Computed values

1. Ni3Zr on amorphous HfO2: r²SCAN (remark: a learned potential made the glass; this method failed a lab check: effective work function on HfO₂) effective gate work function φ_m,eff 3.924 eV
2. crystalline WAlC₂ electrode on a-ZrO₂, interfacial oxygen 4.5 nm⁻²: r²SCAN (remark: a learned potential made the glass; this method failed its lab check) effective gate work function φ_m,eff 3.923 eV
3. crystalline Ta₃ZrN₄ electrode on a-Al₂O₃: r²SCAN (remark: a learned potential made the glass; this method failed its lab check) effective gate work function φ_m,eff 4.441 eV
4. Hf electrode on a-HfSiO₄: r²SCAN (remark: a learned potential made the glass; this method failed a lab check: effective work function on HfO₂) effective gate work function φ_m,eff 3.841 eV